DFT results

Compound, Symmetry, System, Functional, d_min(Co–Co) [Å], Minimum Co–Al nearest-neighbor distance [Å], d_min(Al–Al) [Å]
cobalt monoaluminide, Pm3̄m, "randomly distributed Co vacancies, c = 2.8/100 per lattice site, or 6% relative to Co sites only", PBEsol, 2.72, 2.38, 2.65